Formula, Symmetry, Case, Method, Remark, Result
Nb3Si2, P4/mbm, "(100) surface, 6.7 Å film", r2SCAN+SOC, -, work function 4.3 eV
MnAgZn(100) slab, P4/nmm, 6.9-Å-thick slab, PBEsol, doubtful, work function 4.1 eV
CuAuSn, F-43m, "neutral antisite gold on the copper sublattice (Au(Cu)), 24 atoms per supercell", mBEEF, -, mean density of states in a window of roughly ±0.4 eV centred on EF 0.335 states/eV per atom
ScZn3InO6, R3m, "substitutional cadmium on the indium site (Cd(In)), substitution level 1/4", HSE06, -, calculated largest spacing between adjacent energy levels near the Fermi level 2.399 eV; calculated energy gap between occupied and unoccupied states 0.000 eV; total spin moment per cell 1 μB; max. atomic spin moment ms 0.152 μB
InGaSSe, Cm, "2D sheet, 1L", rev-vdW-DF2, -, harmonic average of the effective mass of holes over crystal directions 0.743 mₑ
CoCuIn2, P4/mmm, "neutral cobalt vacancy (V(Co)), 32 atoms per supercell", PBEsol, -, mean density of states in a window of roughly ±0.4 eV centred on EF 0.485 states/eV per atom; degree of spin polarisation around EF -3.16 %; max. atomic spin moment ms 0.815 μB
TiNbSi2As2, P4mm, "substitutional molybdenum on the titanium site (Mo(Ti)), substitution level 1/4", AM05, -, mean density of states in a window of roughly ±0.4 eV centred on EF 0.290 states/eV per atom
CuHg2AlTe4, Pmn21, -, PET-OMat-S (machine-learned potential), -, enthalpy of formation -0.2 eV/atom
normal spinel nickel aluminum oxide, -, "substitutional tin on the aluminum site (Sn(Al)), substitution level 1/16", optB88-vdW, doubtful: it includes the strain energy of another functional's geometry, ΔE_sub 5.7 eV
iron(III) oxide, R-3c, "substitutional germanium on the oxygen site (Ge(O)), substitution level 1/24", PBEsol, doubtful, ΔE_sub 6.0 eV
MgRh2Zn, P4/mmm, -, r2SCAN+SOC, -, mean density of states in a window of roughly ±0.4 eV centred on EF 0.748 states/eV per atom
Ba3RuN3(0001) slab, P6_3/m, 5.5-Å-thick slab, HSE06, doubtful: it includes the strain energy of another functional's geometry, surface formation energy 0.5 J m-2
Sn5STe4, C2/m, "neutral tin vacancy (V(Sn)) (site 2 of 3), pure-element reservoirs, 30-atom supercell", HSE06, doubtful: it includes the strain energy of another functional's geometry, formation energy E_f 0.6 eV
Zn7Se2Te5, Cm, "substitutional chlorine on the tellurium site (Cl(Te)) (site 5 of 5), substitution level 1/15", PET-MAD-S 1.6 (machine-learned potential), -, ΔE_sub -0.1 eV
HfZrN2, P63/mmc, -, PBEsol, -, enthalpy of formation -1.9 eV/atom
MgCdSe2, Pmc2_1, "neutral selenium vacancy (V(Se)) (site 2 of 2), pure-element reservoirs, 32-atom supercell", vdW-DF2, doubtful: it includes the strain energy of another functional's geometry, formation energy E_f 2.1 eV
Nb3In, Pm-3n, "Ti substituting for In, 1 in 8", PBEsol, -, mean density of states in a window of roughly ±0.4 eV centred on EF 1.204 states/eV per atom
2H-niobium diselenide, P6_3/mmc, "substitutional platinum on the niobium site (Pt(Nb)), substitution level 1/8", rVV10, "doubtful: the average over energy may be far from the value at the Fermi level itself, and can even change the other way", mean density of states in a window of roughly ±0.4 eV centred on EF 0.521 states/eV per atom
KTl2Br3, Immm, -, PET-OMat-S (machine-learned potential), -, G_Hill 6.82 GPa; aggregate Young's modulus Y (VRH) 17.71 GPa; Poisson's ratio from the Hill-averaged bulk and shear moduli 0.299; polycrystalline longitudinal elastic wave velocity vl 2.193 km s⁻¹; polycrystalline transverse sound velocity 1.175 km s⁻¹; Debye temperature (elastic) 115.7 K
SnSi3, C2/m, "neutral tin interstitial (Sn(i)), supercell of 32 atoms, under silicon-rich conditions", PET-OMat-S (machine-learned potential), -, formation energy E_f 1.4 eV
Hg2Zn2SeTe3, P-4m2, "substitutional chlorine on the tellurium site (Cl(Te)) (next to 2 Hg and 2 Zn), substitution level 1/12", HSE06, doubtful: it includes the strain energy of another functional's geometry, ΔE_sub 0.4 eV
ScCrS3, R-3, "neutral antisite scandium on the chromium sublattice (Sc(Cr)), pure-element reservoirs, 30-atom supercell", r2SCAN+rVV10, -, formation energy E_f -2.8 eV
BaAu2GaGe(100) slab, P4/nmm, 9.2-Å-thick slab, r²SCAN, -, work function 3.6 eV
TaAsTe(100) slab, Immm, 3.6-Å-thick slab, HSE06, doubtful: it includes the strain energy of another functional's geometry, surface formation energy 1.0 J m-2